Task: estimate the r2SCAN+rVV10 result for the Au3AsS3 (1 0 0) surface (P-43m).
Answer: surface energy 0.32 J/m²

Task: estimate the r²SCAN result for the (0 1 0) surface plane of cesium barium chromium nitride CsBaCrN3 (Cmce) (treated as non-magnetic).
Answer: surface energy 0.26 J/m²

Q: What does r²SCAN give for the intermetallic LiPtAl2 (1 1 1) surface (Fm-3m) (differently terminated)?
A: The surface energy is 1.28 J/m².

Task: estimate the r²SCAN result for the (101) surface of SrCaHgGe (P4/nmm).
Answer: surface energy 0.62 J/m²

Q: What does r²SCAN give for the (0 1 0) surface plane of mercury zinc telluride HgZn2Te3 (Imm2)?
A: The surface energy is 0.25 J/m².

Task: estimate the r²SCAN result for the GaSi4As (0 0 1) surface (P212121).
Answer: surface energy 1.12 J/m²

Task: estimate the r²SCAN result for the ZB GaAs (3 3 1) surface (remark: may be polar).
Answer: surface energy 0.98 J/m²
Experiment gives GaAs (zinc-blende, F-43m) a surface energy of 0.86 J/m² ((110) face).

Q: What does r²SCAN give for the (010) surface of SrCuP3 (P212121)?
A: The surface energy is 0.61 J/m².

Task: estimate the r²SCAN result for the (111) surface of MgF2 (Pa-3).
Answer: surface energy 0.70 J/m²

Q: What does r²SCAN give for the (21-30) surface plane of vanadium molybdenum nitride V5MoN6 (P-62m)?
A: The surface energy is 3.32 J/m².

Task: estimate the r2SCAN+rVV10 result for the intermetallic CsAu3 (10-12) surface (P-62m) (remark: perhaps lowered by a distortion).
Answer: surface energy 0.57 J/m²

Task: estimate the r2SCAN+rVV10 result for the BeIn6As4Se4 (1 1 1) surface (F-43m) (remark: may be polar).
Answer: surface energy 0.90 J/m²

Q: What does r²SCAN give for the (0 1 0) surface plane of potassium lutetium molybdenum oxide KLuMo2O8 (Pbcn)?
A: The surface energy is 0.25 J/m².

Task: estimate the r²SCAN result for the (01-18) surface of Sr4Ti3Nb2O15 (R-3m).
Answer: surface energy 1.16 J/m²

Task: estimate the r²SCAN result for the (114) surface of FeNi2 (I41/amd).
Answer: surface energy 2.39 J/m²

Task: estimate the r²SCAN result for the (1 1 1) surface plane of barium nickel oxide BaNiO3 (Pn-3) (treated as non-magnetic).
Answer: surface energy 0.65 J/m²

Q: What does r2SCAN+rVV10 give for the SOF2 (0 2 1) surface (Pca21)?
A: The surface energy is 0.18 J/m².

Q: What does GGA-PBEsol give for the intermetallic Sc2HfAu6 (1 1 6) surface (I4/mmm)?
A: The surface energy is 1.64 J/m².

Task: estimate the r²SCAN result for the (11-22) surface plane of barium platinum germanide BaPt3Ge2 (P6/mmm) (remark: perhaps lowered by a distortion).
Answer: surface energy 0.53 J/m²

Q: What does r²SCAN give for the ordered Ga0.75Al0.25N (0 1 1) surface (Pm)?
A: The surface energy is 2.01 J/m².

Q: What does r²SCAN give for the intermetallic YMnCo4 (30-31) surface (P-6m2)?
A: The surface energy is 2.09 J/m².

Task: estimate the r2SCAN+rVV10 result for the ordered Ta0.5Nb0.5As (1 1 4) surface (Imm2).
Answer: surface energy 2.45 J/m²

Q: What does r²SCAN give for the NaSrAlTiO5 (1 -1 0) surface (C2) (differently terminated) (remark: may be polar)?
A: The surface energy is 1.41 J/m².

Task: estimate the r²SCAN result for the Ag2MgGeS4 (2 1 1) surface (I-4).
Answer: surface energy 0.50 J/m²